We ran r2SCAN molecular dynamics on the recoil ejection of AlF from the surface of rearranged form of amorphous Al2O3 with F, then modified (O replaced by 2 F: 5.4 per nm²) (one trajectory at a recoil energy of 13.33 eV, collective outward-normal kick to AlF including bridging ligands, 1 Al-O, 3 Al-F and 1 F-Al surface bonds, Al 2.14 Å below the highest atom, 1.11 nm² cell, 0 K) (remark: a learned potential made the glass) and found that its potential energy gained by the system at time 7.3 fs is 1.96 eV, its potential energy gained by the system at time 14.97 fs is 3.84 eV, its potential energy gained by the system at time 24.33 fs is 5.43 eV, its potential energy gained by the system at time 35.51 fs is 6.56 eV, its potential energy gained by the system at time 50.03 fs is 7.23 eV and its potential energy gained by the system at time 70.38 fs is 7.54 eV.
We ran r2SCAN molecular dynamics on the recoil ejection of SiI from the surface of Si(111) with singly terminated top-layer atoms (2.6 per nm² carrying I instead of H, any others keeping H) (one run with SiI recoiling as a unit at an initial 29.13 eV along the outward normal, bound to the surface by 3 Si–Si bonds, its Si starting 2.48 Å below the uppermost atom, 1.15 nm² supercell at 0 K) and found that its potential energy gained by the system at time 65.32 fs is 8.35 eV.